When a surface Cu atom (bonded to 9 Cu, and to Mo of the adsorbate; 0.1 Å below the adsorbate-free surface's top heavy atom; one of 2 alike) beside the adsorbed product of the step MoO2Cl* → MoO2* + Cl* (earlier: MoO2Cl2 dissociates at its bond to Cl) on pristine Cu(111) (θ = 1.14 nm⁻²) is calculated with r²SCAN ΔSCF on r²SCAN+rVV10 geometries (remark: its lab check passed, but had no case like this; the product may have lower forms), the core-level Cu 2p3/2 binding energy (from the Fermi level, calibrated to one measured line) is 932.99 eV, the core-level Cu 2p3/2 binding-energy shift (relative to the substrate's own line) is 0.19 eV, the initial-state part of the Cu 2p3/2 shift (relative to the substrate's own line) is 0.30 eV and the final-state (screening) part of the Cu 2p3/2 shift (relative to the substrate's own line) is -0.11 eV.
When an ordered monolayer of the phosphonic acid C12H27O3P (R-PO(OH)2 → RPO3H* + ½ H2, R = dodecyl) on bare TiN(100) (3.2 molecules per nm², 2 per cell) is calculated with optB88-vdW on rev-vdW-DF2 geometries (remark: this kind of calculation missed its lab check; such changes were mostly too negative; noisy by about 0.05 eV), the change in work function on coating is 0.36 eV.
We ran PBEsol + Landauer transport on Ag at the Σ3 (111)[1-10] symmetric tilt grain boundary in bcc Mo (substituting for Mo, 2.91 solute atoms per nm²) (remark: the same calculation in r2SCAN missed its lab check on pure metals' clean boundaries; may not be converged) and found that its specific resistance added to the clean boundary's is 0.191 fΩ m², its specific resistance is 0.963 fΩ m², its mean electron reflection probability is 54.7 % and its Landauer conductance per area is 0.5675 ×10¹⁵ S/m².
We ran r²SCAN-D4/SMD//B3LYP-D4 on Si–Ge bond cleavage in SiHF₂-GeH₃ (a cluster model of SiGe) by F⁻ in aqueous solution (3 additional explicit water molecules, 1 M etchant, associative mechanism) (remark: this method missed its lab check; no saddle was found, so a constrained structure stands in for it; in ωB97M-V/SMD it lies below a neighboring minimum, so is no barrier from that side) and found that its Gibbs energy of the first transition state relative to the separated reactants (Si-F forms, 25 °C) is 25.9 kJ/mol.
When adsorbed CH₃CHCHC on Co/Si-terminated CoSi(100) is calculated with rev-vdW-DF2, the net Bader charge on the adsorbate is -1.55 e, the work function change on adsorption (one adsorbate per 1.17 nm²) is -0.35 eV and the highest harmonic wavenumber of the adsorbate is 3031 cm-1.
We ran LAK ΔSCF on r²SCAN geometries on a Zn atom (neighbours O at 1.94, 1.97, 1.98 and 2.11 Å; nearest metal Zn at 2.80 Å; 2.64 Å from the defect) at an O vacancy (charge +2; the missing O was bonded to 2 In and 2 Zn; nearest metals In at 2.1 Å, Zn at 2.6 Å, Zn at 2.6 Å, In at 2.7 Å and Zn at 3.2 Å) in amorphous In-Zn mixed oxide with a molar In-to-Zn ratio of 1:3 (remark: not checked against measurements; a learned potential made the glass; includes a lasting rearrangement of the glass; without the cell's charged background, about 0.2 eV higher per unit of positive charge) and found that its core-level Zn 2p binding-energy shift (relative to its element's mean in the defect-free film) is 0.38 eV.
When a surface Si atom (bonded to H, 4 Ni and Si; 0.1 Å above the adsorbate-free surface's top heavy atom) beside reacted SiH3 (split into SiH2 (on Ni and Si) and H (on Si)) on pristine (010) facet of Pnma NiSi (smallest lattice constant b) (θ = 0.89 nm⁻²) is calculated with r²SCAN on r²SCAN+rVV10 geometries (remark: the thin slab distorts; the surface is metastable, as it has a lower form; other products may be lower), the Bader charge of Si (ground state) is 0.98 e and the Bader charge of Si (with the core hole, counting its charge) is 0.06 e.
We ran rev-vdW-DF2 on γ-Nb4N3 (I4/mmm) (remark: not checked against measurements) and found that its harmonic free energy of formation at 200 °C (from solid Nb and N2 gas at 1 bar) is -0.939 eV/atom, its harmonic free energy of formation at 300 °C (from solid Nb and N2 gas at 1 bar) is -0.898 eV/atom and its harmonic free energy of formation at 400 °C (from solid Nb and N2 gas at 1 bar) is -0.857 eV/atom.
When the reaction ZnCl* → Zn* + Cl* on Rh(111) is calculated with r²SCAN+rVV10//rev-vdW-DF2 (remark: the same calculation in rev-vdW-DF2 missed its lab check; the slab's lower magnetic state isn't used), the activation barrier from the adsorbed reactant is 0.19 eV.
We ran transition-state theory on PBEsol with r²SCAN+rVV10's prefactor on one Ru adatom on Ru(0001) with substitutional Ti at x = 0.25 in the first atomic layer (remark: not checked against measurements; the added element's arrangement is assumed) and found that its rate per path of hopping in the easiest direction (25 °C) is 1.7 s⁻¹, its rate per path of hopping in the easiest direction (100 °C) is 510 s⁻¹, its rate per path of hopping in the easiest direction (250 °C) is 350000 s⁻¹ and its rate per path of hopping in the easiest direction (400 °C) is 1.3e+07 s⁻¹.
We ran HSE06 on Cl_Se in free-standing monolayer 1T-PtSe₂ and found that its highest stable charge is 1 e and its lowest stable charge is -1 e.
When the gas-phase dissociation BH2(NMe3)⁺ → BH(NMe3)⁺ + H is calculated with ωB97M-V//ωB97X-D3(BJ) (remark: not checked against measurements), the dissociation energy at 0 K is 4.72 eV.
When Al5Mo (R-3c) is calculated with r²SCAN + Boltzmann transport (remark: this method missed its lab check), the electron mean free path at 295 K, as ρλ over the phonon-limited resistivity (along a) is 11.1 nm, the electron mean free path at 295 K, as ρλ over the phonon-limited resistivity (along c) is 9.85 nm, the current-weighted electron mean free path at 295 K (along a) is 12.0 nm and the current-weighted electron mean free path at 295 K (along c) is 11.6 nm.
When the gas-phase reaction VCl4 + NH3 → VCl3(NH2) + HCl is calculated with ωB97M-V//PBE0-D3(BJ) (remark: not checked against measurements), the reaction enthalpy at 298 K is 25.7 kJ/mol, the Gibbs energy of reaction at 298 K and 1 bar is 21 kJ/mol, the Gibbs energy of reaction at 500 K and 1 bar is 17 kJ/mol and the Gibbs energy of reaction at 700 K and 1 bar is 12 kJ/mol.
When an Al atom (bonded to 3 Cl, and to O of the surface) of intact adsorbed Al2Cl6 on hydroxylated α-cristobalite SiO₂(101) (single silanols, 4.9 OH/nm²) (θ = 0.61 nm⁻²) is calculated with r²SCAN on r²SCAN+rVV10 geometries (remark: partly dissociated, with a bond stretched by over 18%; at best metastable, as a reacted form is lower), the Bader charge of Al (ground state) is 2.41 e, the Bader charge of Al (with the core hole, counting its charge) is 2.63 e and the adsorbate's gain of Bader electrons with the core hole (which overstates the charge transfer) is 0.13.
When V_Ir-V_Si divacancy in orthorhombic iridium monosilicide (Pnma, no. 62) is calculated with PBEsol (remark: the same calculation in r2SCAN missed its lab check on diffusion in compounds; the perfect crystal would probably distort at 0 K; a lower path may exist; the crystal distorts easily, so it may depend on the cell), the migration barrier (along a) is 1.68 eV, the migration barrier counted from the lowest metastable state on its path (along a) is 1.27 eV, the migration barrier (along b) is 1.28 eV, the migration barrier counted from the lowest metastable state on its path (along b) is 1.08 eV, the migration barrier (along c) is 1.68 eV and the migration barrier counted from the lowest metastable state on its path (along c) is 1.27 eV.